DFT results

## TiI4 on N(CH3)2-covered C54 TiSi2(111) (Si-terminated, initially 3.7 N(CH3)2/nm²), 1.36 nm² surface supercell
rev-vdW-DF2 results
longest Ti-I bond length within the adsorbate: 2.60 Å